Relaxed structures from a DFT study of an In vacancy near the interface of Al2O3 on As-terminated In0.5Ga0.5As(001)

They can include metastable forms and reference structures, such as a clean host or a free molecule. Learned potentials proposed many of the starting structures, and made any amorphous part.

A periodic cell (Al58As56Ga24H4In23O81, charge -3), relaxed in HSE06:
246
Lattice="11.849 0 0 0 11.7451 0 -0.5169 -0.4714 31.2563" pbc="T T T"
As 4.163 4.787 0.231
As 1.116 1.391 0.275
As 7.973 2.096 0.259
As 0.744 6.705 0.37
As 8.023 7.893 0.443
H 5.248 5.829 0.485
As 3.437 9.457 0.64
As 10.849 4.915 0.724
As 9.597 9.782 0.758
Ga 2.54 11.625 1.394
In 5.641 3.045 1.715
In 5.694 8.861 1.684
Ga 8.608 0.142 1.904
Ga 2.494 5.704 1.901
Ga 9.025 6.046 1.892
In 11.748 8.617 1.926
As 10.274 1.664 2.934
As 4.067 1.369 3.014
As 1.156 3.976 3.046
As 7.402 4.462 3.103
As 4.118 7.225 3.181
As 1.39 10.28 3.256
As 7.244 10.279 3.277
As 10.142 7.373 3.58
Ga 8.772 2.838 4.507
Ga 2.747 2.9 4.534
In 11.542 0.042 4.553
In 5.715 5.788 4.647
Ga 2.772 8.744 4.627
In 5.628 0.053 4.653
In -0.055 5.631 4.661
Ga 8.646 8.844 4.794
As 1.417 1.381 6.084
As 7.334 1.454 6.088
As 4.141 4.282 6.119
As 10.035 4.316 6.131
As 1.425 7.251 6.127
As 4.118 10.229 6.139
As 7.273 7.286 6.165
As 10.065 10.304 6.177
In 11.669 2.842 7.537
Ga 2.788 5.781 7.549
Ga 2.733 -0.074 7.578
Ga 8.667 -0.012 7.58
In 5.738 2.858 7.594
Ga 8.68 5.804 7.568
In 11.653 8.731 7.552
In 5.699 8.767 7.614
As 1.404 4.325 9.042
As 4.138 1.375 9.081
As 10.068 1.405 9.063
As 7.316 4.348 9.085
As 4.125 7.238 9.062
As 10.044 7.275 9.065
As 1.394 10.183 9.08
As 7.328 10.236 9.075
In 11.645 -0.081 10.517
Ga 2.769 2.865 10.501
Ga 8.712 2.873 10.495
In 5.694 5.79 10.548
In 11.621 5.757 10.494
Ga 2.754 8.677 10.512
Ga 8.687 8.759 10.529
In 5.743 -0.072 10.56
As 1.377 1.428 11.98
As 7.359 1.446 12.01
As 10.077 4.265 12.029
As 1.354 7.205 11.988
As 7.299 7.27 12.001
As 4.179 10.106 11.97
As 10.078 10.21 12.038
As 4.125 4.291 12.054
Ga 2.787 -0.113 13.282
Ga 8.653 5.748 13.386
Ga 8.752 0.015 13.464
In 5.789 2.879 13.534
Ga 2.666 5.716 13.466
In -0.197 8.68 13.481
In -0.178 2.837 13.572
In 5.743 8.694 13.561
As 4.144 1.277 14.782
As 1.427 10.267 14.795
As 4.007 7.174 14.918
As 9.972 7.165 14.874
As 7.406 10.301 14.89
As 7.32 4.449 15.05
As 10.124 1.379 15.132
As 1.38 4.278 15.131
Ga 8.782 8.805 16.302
Ga 2.853 8.902 16.277
In 5.628 -0.169 16.363
Ga 2.785 2.557 16.396
Ga 8.696 2.954 16.466
In 5.506 5.759 16.531
In 11.527 5.807 16.478
In -0.091 -0.21 16.563
As 0.743 8.007 17.488
As 6.583 7.987 17.516
H 8.423 0.355 17.74
As 2.121 0.569 17.735
As 4.582 3.564 17.709
As 7.313 1.392 17.777
As 10.649 9.5 17.9
As 4.7 9.627 17.871
As 10.027 4.499 18.259
H 1.06 7.716 18.941
Al 3.043 3.911 19.434
O 9.609 -0.245 19.736
O 1.443 4.631 19.763
O 6.908 5.873 19.821
Al -0.125 3.717 19.88
Al 6.934 7.811 19.91
Al 1.6 1.002 20.045
O 0.022 1.926 19.965
Al 8.663 5.688 19.983
Al 7.458 1.724 20.219
O 6.966 9.575 20.217
O 4.523 0.296 20.361
O 8.803 7.457 20.405
Al 10.418 1.036 20.496
O 9.144 2.313 20.513
O 2.779 2.42 20.52
Al 8.353 10.645 20.509
O 3.849 5.118 20.574
Al 5.633 10.766 20.63
O 6.059 2.744 20.726
Al 4.472 1.9 20.822
O 7.135 0.128 20.933
Al 5.501 5.711 20.872
Al 2.161 5.78 21.067
O 5.471 7.474 21.087
O 1.196 -0.181 21.265
O 2.666 7.452 21.455
O 11.174 3.837 21.6
O 8.771 4.94 21.614
O 0.419 6.34 21.612
Al 9.887 8.211 21.657
O 9.195 9.847 21.843
O -0.261 8.834 21.861
Al 9.354 3.296 22
O 4.73 9.975 22.015
Al 4.172 8.251 22.056
O 10.554 0.716 22.265
O 6.27 5.095 22.391
Al 0.71 10.341 22.363
O 4.374 2.637 22.518
Al 6.165 3.307 22.467
O 1.992 4.696 22.517
Al 1.111 7.776 22.452
O 7.793 2.53 22.604
Al 0.2 4.961 22.658
Al 7.956 5.877 22.94
Al 2.738 3.207 22.96
O 9.356 7.129 22.989
O 1.94 9.311 23.087
Al 9.774 10.817 23.202
Al 11.43 1.785 23.381
O 1.254 2.388 23.456
O 10.101 2.932 23.641
Al 4.777 10.921 23.577
O 5.89 0.704 23.695
O 4.16 7.656 23.757
O -0.386 10.731 23.793
O 8.483 0.015 23.917
Al 7.457 1.459 23.978
O 3.551 0.46 24.129
O 1.272 7.158 24.125
O 7.157 7.076 24.166
O 6.155 3.098 24.303
O -0.386 5.087 24.343
O 6.13 9.962 24.331
O 8.358 4.822 24.401
Al 4.664 1.87 24.486
O 9.06 9.45 24.459
Al 8.853 7.725 24.603
Al 2.598 8.455 24.632
O 3.299 3.305 24.688
Al 5.489 7.169 24.816
Al 9.989 4.196 24.877
O 3.766 9.903 24.859
Al 7.706 10.46 24.878
O -0.119 1.368 25.116
Al 6.756 4.53 25.165
O 5.255 5.455 25.266
Al -0.102 -0.371 25.414
Al 1.461 2.397 25.36
Al 0.902 5.92 25.431
Al 3.028 -0.338 25.695
O 7.904 1.558 25.765
Al 3.743 4.633 25.857
O 2.604 5.899 25.963
O 9.541 7.049 25.999
Al 5.324 9.822 25.979
O 1.373 10.684 25.963
O 2.481 1.291 26.278
O 5.016 1.859 26.253
O 1.008 3.791 26.303
O 5.48 8.084 26.33
O 10.272 -0.218 26.396
Al 9.567 1.436 26.449
O 9.93 3.242 26.352
O 2.202 8.361 26.364
O 7.111 10.382 26.509
Al 6.603 2.224 26.804
O 6.968 3.978 26.78
O 4.422 11.092 26.843
O 0.293 6.563 26.953
Al 10.632 7.386 27.303
O 3.819 3.834 27.415
O 11.139 9.104 27.411
Al 1.15 9.479 27.413
Al 3.487 2.075 27.572
Al 2.261 6.888 27.633
Al 10.606 10.724 28.014
Al 1.12 3.848 28.122
Al 5.537 7.703 28.149
O 9.509 1.626 28.232
Al 9.848 3.346 28.152
Al 7.477 10.189 28.204
O 4.103 6.598 28.291
O 0.427 11.109 28.356
O 7.023 2.063 28.472
O 1.859 2.222 28.545
Al 7.019 4.562 28.476
O 6.765 6.281 28.489
O 7.281 8.551 28.521
O 2.055 5.261 28.619
Al 4.687 11.237 28.623
O 11.286 4.15 28.715
O 1.84 8.411 28.703
O 8.995 10.935 28.719
O 9.791 6.863 28.844
O 4.715 9.245 28.759
O 4.471 1.35 28.882
O 8.732 4.428 28.919
Al 3.843 4.917 28.949
O 6.479 -0.39 28.977
O 2.926 11.046 29.1
Al 8.051 0.777 29.275
O 5.562 4.023 29.305
Al 8.061 7.209 29.302
Al 1.512 0.477 29.388
Al 3.104 9.291 29.586
Al 5.714 2.283 29.759
Al 10.304 5.336 29.776
H 9.433 9.502 30.556

A periodic cell (Al58As56Ga24H4In23O81, net moment 1 μB), relaxed in HSE06:
246
Lattice="11.849 0 0 0 11.7451 0 -0.5169 -0.4714 31.2563" pbc="T T T"
As 7.937 2.387 0.121
As 4.149 4.674 0.153
As 8.135 7.672 0.245
As 0.958 0.788 0.405
H 5.236 5.711 0.39
As 0.422 6.225 0.591
As 3.499 9.348 0.643
As 9.645 9.598 0.649
As 11.75 2.726 1.541
Ga 8.561 0.049 1.585
In 5.745 2.86 1.597
In 5.795 8.719 1.646
Ga 2.524 5.682 1.725
In -0.019 8.508 1.711
Ga 2.728 11.433 1.7
Ga 8.74 6.121 2.068
As 4.199 1.243 3.036
As 10.274 1.374 3.066
As 7.375 4.331 3.123
As 4.155 7.079 3.124
As 1.379 3.947 3.165
As 7.394 10.112 3.209
As 1.413 10.029 3.284
As 10.248 7.295 3.505
Ga 2.825 2.597 4.639
Ga 8.815 2.806 4.561
In 5.749 11.548 4.629
In 11.725 5.521 4.707
In 5.694 5.669 4.691
Ga 2.836 8.551 4.65
In 11.659 11.531 4.666
Ga 8.666 8.656 4.806
As 7.395 1.309 6.027
As 4.145 4.119 6.115
As 1.463 7.076 6.113
As 4.162 10.079 6.12
As 1.448 1.204 6.151
As 10.067 4.186 6.188
As 7.287 7.138 6.182
As 10.073 10.125 6.193
In 5.791 2.706 7.584
In 11.709 2.707 7.605
Ga 2.805 5.628 7.586
Ga 8.681 5.69 7.628
In 5.735 8.644 7.646
In 11.698 8.576 7.579
Ga 2.81 11.508 7.63
Ga 8.705 11.608 7.594
As 4.189 1.25 9.083
As 10.088 1.275 9.073
As 1.425 4.21 9.071
As 7.325 4.215 9.089
As 4.143 7.114 9.056
As 10.068 7.157 9.079
As 1.427 10.048 9.083
As 7.351 10.135 9.074
Ga 2.808 2.748 10.521
Ga 8.731 2.76 10.519
In 11.641 5.654 10.541
Ga 2.783 8.557 10.54
Ga 8.712 8.665 10.548
In -0.169 11.543 10.538
In 5.712 5.679 10.566
In 5.78 11.562 10.602
As 1.398 1.331 11.977
As 7.375 1.357 12.027
As 10.085 4.163 12.04
As 1.372 7.119 12.008
As 7.308 7.183 11.992
As 4.196 10.005 11.983
As 10.093 10.121 12.042
As 4.14 4.192 12.056
Ga 2.809 -0.196 13.299
Ga 8.662 5.671 13.393
Ga 8.776 -0.06 13.484
Ga 2.686 5.624 13.484
In -0.176 8.614 13.504
In -0.157 2.744 13.588
In 5.805 2.8 13.559
In 5.763 8.6 13.588
As 4.144 1.218 14.797
As 1.431 10.218 14.811
As 4.02 7.082 14.93
As 9.973 7.108 14.86
As 7.411 10.238 14.889
As 10.136 1.31 15.147
As 1.383 4.21 15.136
As 7.316 4.391 15.054
Ga 8.788 8.75 16.302
Ga 2.857 8.832 16.263
In 5.632 -0.227 16.369
Ga 2.779 2.496 16.418
Ga 8.702 2.908 16.467
In 11.526 5.762 16.468
In 5.523 5.698 16.58
In -0.074 11.488 16.608
As 0.745 7.955 17.479
As 6.574 7.964 17.507
H 8.426 0.315 17.757
As 2.128 0.55 17.797
As 7.315 1.349 17.774
As 4.558 3.498 17.767
As 10.647 9.444 17.903
As 4.666 9.581 17.852
As 9.98 4.513 18.238
H 1.063 7.654 18.93
Al 3.005 3.977 19.447
O 9.615 -0.229 19.747
O 1.406 4.692 19.752
O 6.873 5.933 19.833
Al -0.167 3.772 19.859
Al 6.91 7.878 19.906
O -0.008 1.984 19.967
Al 8.63 5.743 19.96
Al 1.563 1.073 20.084
Al 7.461 1.766 20.203
O 6.936 9.652 20.188
O 4.535 0.381 20.33
O 8.771 7.515 20.4
Al 10.403 1.067 20.508
O 9.133 2.35 20.527
Al 8.337 10.696 20.519
O 2.741 2.519 20.65
O 3.82 5.202 20.553
O 6.095 2.817 20.72
Al 5.642 10.861 20.66
Al 4.494 1.995 20.764
Al 5.471 5.787 20.88
O 7.141 0.193 20.974
Al 2.131 5.878 21.038
O 5.452 7.552 21.099
O 1.121 -0.087 21.297
O 2.637 7.557 21.412
O 11.144 3.907 21.578
O 8.746 4.989 21.586
O 0.395 6.425 21.598
Al 9.831 8.274 21.665
O -0.32 8.919 21.857
O 9.121 9.896 21.888
Al 9.339 3.355 22.006
Al 4.141 8.36 22.02
O 4.742 10.075 22.042
O 10.499 0.748 22.287
O 6.245 5.162 22.403
Al 1.084 7.891 22.385
Al 0.627 10.435 22.381
O 4.403 2.697 22.503
Al 6.175 3.359 22.468
O 1.99 4.797 22.491
O 7.795 2.588 22.646
Al 0.194 5.017 22.619
Al 2.702 3.233 22.753
Al 7.932 5.916 22.902
O 9.243 7.206 22.994
O 1.921 9.441 23.035
Al 9.717 10.854 23.243
Al 11.415 1.857 23.331
O 1.226 2.466 23.312
Al 4.781 11.023 23.607
O 5.882 0.8 23.749
O 10.113 3.022 23.653
O 4.093 7.774 23.727
O 11.392 10.743 23.847
O 8.46 0.037 24.027
Al 7.478 1.503 24
O 3.532 0.56 24.138
O 1.235 7.341 24.08
O 6.109 3.217 24.316
O -0.402 5.207 24.306
O 7.064 7.021 24.283
Al 4.625 1.996 24.434
O 8.34 4.882 24.354
O 6.111 10.062 24.41
O 9.014 9.454 24.536
O 3.194 3.34 24.613
Al 8.778 7.73 24.645
Al 2.567 8.614 24.568
Al 5.359 7.22 24.806
Al 9.97 4.309 24.871
O 3.744 10.018 24.874
O -0.035 1.417 25.007
Al 7.696 10.479 24.994
Al 6.678 4.732 25.063
Al 1.504 2.432 25.226
O 5.076 5.516 25.267
Al 0.808 6.14 25.311
Al -0.145 -0.259 25.42
Al 3.009 -0.244 25.695
O 7.903 1.717 25.773
Al 3.575 4.648 25.808
O 2.454 5.934 25.939
O 9.549 7.031 25.995
Al 5.297 9.893 26.028
O 1.34 10.799 25.996
O 4.918 2.052 26.249
O 2.443 1.352 26.298
O 0.939 3.704 26.27
O 5.308 8.132 26.324
O 2.21 8.478 26.321
O 9.871 3.485 26.423
O 10.318 0.077 26.508
Al 9.511 1.697 26.596
O 7.094 10.286 26.631
Al 6.55 2.423 26.685
O 6.862 4.181 26.706
O 0.292 6.769 26.881
O 4.398 11.17 26.901
Al 10.601 7.589 27.258
O 11.141 9.299 27.301
O 3.454 3.896 27.447
Al 1.129 9.589 27.369
Al 3.482 2.088 27.544
Al 2.128 7.018 27.478
Al 1.075 3.703 28.008
Al 10.61 10.871 28.031
Al 5.204 7.654 28.055
Al 9.691 3.75 28.244
O 3.824 6.57 28.243
O 6.875 2.06 28.331
Al 6.782 4.908 28.311
Al 7.671 10.071 28.304
O 9.362 1.987 28.353
O 6.614 6.638 28.401
O 8.392 8.525 28.445
O 0.435 11.172 28.479
O 1.822 2.17 28.651
O 1.653 5.348 28.705
O 1.79 8.499 28.67
O 9.026 11.179 28.737
Al 4.743 11.311 28.665
O 11.317 4.131 28.756
O 8.484 4.941 28.775
O 10.353 6.79 28.843
O 4.71 9.199 28.78
O 4.449 1.417 28.904
Al 3.618 4.931 28.957
O 6.526 11.234 29.041
O 5.409 4.19 29.119
Al 8.462 6.892 29.087
Al 7.955 0.879 29.189
O 2.977 11.101 29.238
Al 1.539 0.519 29.407
Al -0.083 5.761 29.441
Al 5.695 2.473 29.636
Al 3.082 9.323 29.592
H 9.534 9.266 30.459

A periodic cell (Al58As56Ga24H4In23O81, net moment 1 μB), relaxed in HSE06:
246
Lattice="11.849 0 0 0 11.7451 0 -0.5169 -0.4714 31.2563" pbc="T T T"
As 7.995 2.109 0.238
As 4.119 4.661 0.173
As 8.208 7.822 0.22
As 0.934 0.782 0.394
H 5.191 5.716 0.4
As 0.399 6.295 0.593
As 9.712 9.738 0.598
As 3.485 9.348 0.659
As 11.722 2.731 1.51
Ga 9.192 5.913 1.642
In 5.832 8.729 1.557
Ga 8.617 0.027 1.669
In 5.756 2.938 1.704
Ga 2.721 11.452 1.684
Ga 2.498 5.695 1.751
In -0.03 8.564 1.779
As 4.163 1.277 3.018
As 10.254 1.387 3.066
As 7.449 4.414 3.064
As 4.173 7.098 3.102
As 1.325 3.963 3.164
As 7.345 10.182 3.171
As 1.439 10.069 3.299
As 10.181 7.295 3.422
Ga 8.732 2.847 4.525
Ga 2.799 2.633 4.631
In 5.718 5.646 4.634
Ga 2.855 8.559 4.641
In 5.713 11.612 4.626
In 11.687 5.601 4.677
Ga 8.682 8.684 4.734
In 11.655 11.542 4.673
As 7.383 1.331 6.028
As 1.427 1.239 6.144
As 4.133 4.153 6.093
As 10.048 4.209 6.141
As 1.461 7.099 6.098
As 7.273 7.18 6.117
As 4.16 10.102 6.11
As 10.052 10.139 6.175
In 5.77 2.738 7.567
In 11.682 2.749 7.587
Ga 2.795 5.649 7.572
Ga 8.672 5.727 7.573
In 11.69 8.597 7.56
In 5.737 8.659 7.625
Ga 2.795 11.532 7.614
Ga 8.692 11.623 7.585
As 4.136 7.136 9.038
As 4.175 1.274 9.067
As 10.074 1.301 9.056
As 1.411 4.234 9.059
As 7.316 4.254 9.054
As 10.056 7.175 9.054
As 1.413 10.072 9.067
As 7.342 10.15 9.065
Ga 2.794 2.769 10.508
Ga 8.715 2.792 10.494
In 11.627 5.678 10.526
Ga 2.775 8.579 10.522
Ga 8.705 8.679 10.534
In 11.668 11.569 10.523
In 5.704 5.701 10.55
In 5.767 11.583 10.585
As 1.387 1.351 11.968
As 7.364 1.383 12.006
As 4.132 4.212 12.042
As 10.072 4.184 12.024
As 1.362 7.14 11.992
As 7.301 7.2 11.982
As 4.185 10.025 11.969
As 10.085 10.138 12.027
Ga 2.8 -0.178 13.289
Ga 8.653 5.687 13.386
Ga 8.764 -0.041 13.466
In 5.795 2.818 13.548
Ga 2.676 5.645 13.472
In -0.184 8.632 13.495
In -0.169 2.766 13.577
In 5.753 8.62 13.574
As 4.137 1.234 14.788
As 1.425 10.235 14.803
As 4.013 7.101 14.92
As 9.967 7.121 14.854
As 7.402 10.255 14.877
As 7.309 4.405 15.048
As 10.127 1.326 15.134
As 1.373 4.229 15.126
Ga 2.852 8.85 16.258
Ga 8.779 8.765 16.293
In 5.625 -0.212 16.362
Ga 2.772 2.515 16.409
Ga 8.694 2.919 16.463
In 11.517 5.775 16.471
In -0.082 -0.24 16.597
In 5.513 5.714 16.571
As 0.737 7.972 17.474
As 6.572 7.972 17.508
H 8.423 0.324 17.754
As 2.12 0.567 17.787
As 7.311 1.358 17.773
As 4.553 3.514 17.756
As 4.667 9.593 17.849
As 10.638 9.462 17.892
As 9.982 4.516 18.25
H 1.055 7.676 18.925
Al 3.006 3.969 19.451
O 9.61 -0.22 19.758
O 1.408 4.684 19.766
O 6.876 5.926 19.839
Al -0.169 3.771 19.874
Al 6.912 7.87 19.909
O -0.012 1.984 19.974
Al 8.631 5.737 19.981
Al 1.561 1.073 20.081
Al 7.455 1.763 20.203
O 6.938 9.644 20.194
O 4.529 0.372 20.336
O 8.772 7.512 20.405
Al 10.397 1.075 20.518
O 9.122 2.354 20.541
Al 8.335 10.694 20.523
O 2.745 2.51 20.647
O 3.822 5.19 20.561
O 6.088 2.808 20.732
Al 5.636 10.85 20.654
Al 4.488 1.982 20.783
Al 5.472 5.777 20.885
O 7.133 0.188 20.971
Al 2.136 5.864 21.05
O 5.451 7.543 21.099
O 1.12 -0.092 21.294
O 2.638 7.545 21.418
O 11.146 3.892 21.601
O 8.738 4.985 21.611
O 0.398 6.41 21.612
Al 9.832 8.271 21.67
O -0.315 8.91 21.854
O 9.127 9.899 21.89
Al 9.331 3.35 22.028
Al 4.143 8.347 22.025
O 4.735 10.065 22.038
O 10.496 0.767 22.299
O 6.235 5.153 22.413
Al 1.085 7.881 22.388
Al 0.634 10.426 22.376
O 4.401 2.683 22.52
Al 6.17 3.353 22.48
O 2 4.793 22.511
Al 0.2 5.005 22.639
O 7.789 2.584 22.671
Al 2.712 3.232 22.786
Al 7.915 5.916 22.927
O 9.256 7.194 22.994
O 1.926 9.431 23.035
Al 9.722 10.87 23.239
Al 11.413 1.875 23.346
O 1.23 2.474 23.337
Al 4.777 11.009 23.604
O 10.105 3.033 23.683
O 4.098 7.755 23.733
O 5.882 0.778 23.772
O 11.397 10.741 23.837
O 8.459 0.044 24.032
Al 7.466 1.507 24.032
O 1.236 7.338 24.088
O 3.529 0.547 24.15
O 6.104 3.19 24.333
O -0.392 5.197 24.327
O 7.074 7.06 24.259
O 8.314 4.881 24.391
O 6.109 10.033 24.391
Al 4.631 1.972 24.465
O 9.026 9.458 24.534
O 3.209 3.325 24.645
Al 8.792 7.734 24.636
Al 2.573 8.601 24.569
Al 5.378 7.209 24.805
Al 9.962 4.329 24.899
O 3.746 10.002 24.871
O -0.03 1.408 25.013
Al 7.691 10.47 24.969
Al 6.674 4.672 25.118
Al 1.508 2.413 25.251
O 5.098 5.505 25.289
Al 0.802 6.151 25.324
Al -0.138 -0.272 25.412
Al 3.012 -0.265 25.704
O 7.893 1.698 25.818
Al 3.587 4.639 25.836
O 2.445 5.907 25.956
O 9.582 6.995 25.957
Al 5.302 9.873 26.015
O 1.343 10.776 25.99
O 2.452 1.329 26.318
O 4.935 2.007 26.284
O 0.945 3.666 26.311
O 5.314 8.115 26.333
O 2.222 8.454 26.326
O 9.862 3.484 26.445
O 10.328 0.07 26.503
Al 9.52 1.688 26.605
O 7.09 10.284 26.604
Al 6.552 2.373 26.773
O 6.839 4.135 26.768
O 0.287 6.761 26.901
O 4.397 11.132 26.906
Al 10.573 7.584 27.26
O 11.149 9.285 27.283
Al 1.133 9.563 27.362
O 3.505 3.877 27.473
Al 2.123 6.994 27.491
Al 3.488 2.064 27.567
Al 1.058 3.674 28.044
Al 10.623 10.852 28.012
Al 5.194 7.633 28.065
Al 9.681 3.735 28.269
O 3.821 6.539 28.26
O 8.444 8.494 28.318
Al 7.691 10.039 28.257
O 6.885 2.041 28.434
O 9.365 1.965 28.364
Al 6.774 4.877 28.373
O 6.6 6.613 28.429
O 0.441 11.152 28.474
O 1.835 2.153 28.672
O 1.648 5.317 28.724
O 1.778 8.471 28.672
O 9.038 11.145 28.716
Al 4.743 11.244 28.669
O 11.306 4.111 28.788
O 8.476 4.918 28.821
O 10.343 6.772 28.841
O 4.692 9.175 28.794
O 4.448 1.362 28.922
Al 3.611 4.904 28.989
O 6.54 11.183 29.02
Al 8.453 6.914 29.099
Al 7.984 0.825 29.208
O 5.438 4.127 29.223
O 2.968 11.07 29.238
Al 1.54 0.494 29.411
Al -0.098 5.756 29.439
Al 3.058 9.297 29.606
Al 5.665 2.387 29.713
H 9.602 9.514 30.428

A periodic cell (Al58As56Ga24H4In23O81, charge -1, net moment 2 μB), relaxed in HSE06:
246
Lattice="11.849 0 0 0 11.7451 0 -0.5169 -0.4714 31.2563" pbc="T T T"
As 7.995 2.102 0.233
As 4.217 4.874 0.212
As 1.038 1.129 0.256
As 0.702 6.78 0.353
As 8.071 7.835 0.439
H 5.325 5.885 0.466
As 3.453 9.465 0.641
As 9.575 9.776 0.739
As 10.943 4.951 0.821
Ga 2.671 11.608 1.562
In 5.69 3.094 1.658
In 5.721 8.854 1.671
Ga 2.579 5.882 1.812
Ga 8.579 0.161 1.874
In 11.712 8.669 1.947
Ga 9.033 6.025 1.981
As 10.235 1.668 2.935
As 4.09 1.438 2.991
As 1.19 4.21 3.025
As 7.395 4.465 3.128
As 4.139 7.282 3.2
As 7.23 10.304 3.249
As 1.363 10.303 3.286
As 10.115 7.435 3.6
Ga 8.743 2.823 4.526
Ga 2.66 2.86 4.524
In 5.604 0.048 4.648
In 11.482 0.056 4.574
Ga 2.756 8.768 4.648
In 11.707 5.701 4.729
In 5.698 5.795 4.665
Ga 8.595 8.882 4.816
As 1.363 1.388 6.076
As 7.292 1.462 6.077
As 4.074 4.283 6.065
As 9.997 4.307 6.132
As 1.412 7.276 6.131
As 4.093 10.25 6.134
As 7.242 7.304 6.163
As 10.028 10.315 6.187
Ga 2.712 -0.052 7.584
Ga 8.63 0.003 7.592
In 5.685 2.871 7.579
In 11.642 2.862 7.563
Ga 2.76 5.784 7.551
Ga 8.647 5.818 7.577
In 11.622 8.747 7.572
In 5.673 8.784 7.629
As 1.38 4.343 9.038
As 4.097 7.244 9.045
As 4.11 1.389 9.071
As 10.037 1.415 9.054
As 7.271 4.36 9.059
As 10.016 7.281 9.057
As 1.369 10.205 9.065
As 7.3 10.252 9.071
In 11.616 -0.069 10.522
Ga 2.745 2.879 10.506
Ga 8.675 2.888 10.486
In 11.595 5.772 10.503
Ga 2.727 8.689 10.506
Ga 8.66 8.77 10.532
In 5.716 -0.057 10.567
In 5.668 5.804 10.55
As 1.353 1.441 11.967
As 7.334 1.461 11.997
As 4.104 4.301 12.042
As 10.047 4.272 12.01
As 1.332 7.224 11.975
As 7.274 7.282 11.989
As 4.154 10.113 11.954
As 10.054 10.216 12.026
Ga 2.765 -0.103 13.273
Ga 8.63 5.758 13.379
Ga 8.727 0.027 13.456
In 5.77 2.891 13.535
Ga 2.645 5.73 13.457
In -0.218 8.693 13.481
In -0.204 2.848 13.565
In 5.72 8.705 13.559
As 4.124 1.286 14.766
As 1.408 10.28 14.783
As 3.987 7.183 14.904
As 9.951 7.174 14.858
As 7.381 10.313 14.876
As 7.301 4.46 15.039
As 10.103 1.385 15.115
As 1.358 4.293 15.108
Ga 8.758 8.814 16.287
Ga 2.833 8.912 16.267
In 5.602 -0.159 16.358
Ga 2.768 2.573 16.378
Ga 8.68 2.962 16.456
In 5.485 5.769 16.524
In 11.509 5.818 16.466
In -0.11 -0.199 16.555
As 0.725 8.017 17.469
As 6.567 7.993 17.501
H 8.408 0.358 17.723
As 2.111 0.583 17.711
As 4.571 3.568 17.689
As 7.298 1.396 17.762
As 10.627 9.508 17.88
As 4.682 9.63 17.858
As 10.023 4.495 18.242
H 1.042 7.726 18.922
Al 3.044 3.903 19.429
O 9.608 -0.243 19.723
O 1.444 4.626 19.763
O 6.903 5.869 19.807
Al -0.126 3.717 19.865
Al 6.931 7.808 19.895
Al 1.597 1.008 20.024
O 0.018 1.928 19.953
Al 8.658 5.684 19.963
Al 7.45 1.722 20.203
O 6.963 9.573 20.2
O 4.519 0.288 20.361
O 8.801 7.452 20.39
Al 10.413 1.04 20.481
O 9.135 2.313 20.502
O 2.778 2.415 20.524
Al 8.352 10.642 20.49
O 3.851 5.101 20.579
Al 5.637 10.764 20.623
O 6.051 2.738 20.73
Al 4.467 1.889 20.83
O 7.136 0.126 20.925
Al 5.502 5.704 20.864
Al 2.169 5.76 21.072
O 5.475 7.468 21.08
O 1.196 -0.174 21.243
O 2.676 7.436 21.453
O 11.172 3.831 21.591
O 8.77 4.941 21.597
O 0.429 6.334 21.613
Al 9.89 8.205 21.636
O -0.255 8.835 21.839
O 9.196 9.839 21.823
Al 9.353 3.299 21.985
Al 4.179 8.248 22.044
O 4.742 9.971 22.015
O 10.543 0.72 22.257
Al 0.721 10.343 22.33
O 6.27 5.094 22.389
Al 1.12 7.784 22.421
O 4.37 2.619 22.535
Al 6.165 3.305 22.466
O 1.979 4.662 22.524
O 7.796 2.538 22.604
Al 0.194 4.954 22.648
Al 7.956 5.879 22.919
Al 2.722 3.17 22.97
O 9.361 7.125 22.976
O 1.957 9.322 23.06
Al 9.783 10.809 23.172
Al 11.405 1.779 23.386
O 1.245 2.331 23.502
O 10.105 2.952 23.638
Al 4.791 10.921 23.569
O 5.906 0.703 23.7
O 4.161 7.658 23.754
O -0.373 10.733 23.766
O 8.495 -0.002 23.902
Al 7.484 1.446 23.957
O 3.564 0.456 24.144
O 1.274 7.197 24.109
O 7.159 7.073 24.165
O 6.155 3.104 24.312
O -0.365 5.099 24.348
O 6.141 9.961 24.331
O 8.362 4.836 24.389
Al 4.68 1.869 24.477
O 9.079 9.438 24.452
Al 8.861 7.714 24.59
Al 2.611 8.468 24.605
O 3.289 3.279 24.701
Al 5.492 7.17 24.808
Al 9.992 4.224 24.867
O 3.773 9.9 24.861
Al 7.726 10.448 24.871
O -0.216 1.361 25.155
Al 6.761 4.548 25.151
O 5.248 5.457 25.271
Al 1.451 2.363 25.383
Al 0.892 5.996 25.394
Al -0.116 11.34 25.393
Al 3.037 -0.354 25.694
O 7.969 1.57 25.731
Al 3.737 4.62 25.84
O 2.573 5.863 25.959
O 9.549 7.042 25.996
Al 5.34 9.819 25.968
O 1.364 10.675 25.976
O 2.476 1.26 26.308
O 5.041 1.85 26.257
O 9.941 3.285 26.349
O 5.49 8.082 26.33
O 2.209 8.338 26.346
O 10.268 -0.272 26.386
Al 9.673 1.445 26.372
O 0.995 3.701 26.366
O 7.13 10.373 26.507
Al 6.656 2.228 26.748
O 6.999 3.988 26.768
O 4.432 11.076 26.849
O 0.3 6.56 26.957
Al 10.635 7.371 27.301
O 3.825 3.824 27.408
O 11.154 9.084 27.426
Al 1.154 9.438 27.388
Al 3.541 2.058 27.544
Al 2.264 6.861 27.618
Al 10.609 10.71 27.992
Al 9.865 3.333 28.132
Al 1.14 3.817 28.139
Al 5.548 7.694 28.136
O 9.562 1.606 28.185
Al 7.495 10.176 28.199
O 4.113 6.588 28.273
O 7.065 2.053 28.426
O 0.415 11.112 28.394
Al 7.046 4.546 28.466
O 6.78 6.263 28.489
O 7.294 8.539 28.533
O 1.898 2.191 28.606
O 2.067 5.24 28.634
Al 4.715 11.221 28.617
O 1.856 8.4 28.696
O 9.014 10.92 28.732
O 11.305 4.107 28.758
O 9.807 6.827 28.849
O 4.731 9.234 28.775
O 4.494 1.332 28.879
Al 3.864 4.91 28.92
O 6.505 -0.394 28.975
O 8.76 4.398 28.967
O 2.946 11.046 29.11
Al 8.092 0.77 29.217
Al 1.553 0.477 29.308
O 5.586 3.996 29.293
Al 8.078 7.188 29.283
Al 3.115 9.286 29.571
Al 5.763 2.253 29.701
Al 10.331 5.296 29.773
H 9.444 9.456 30.54
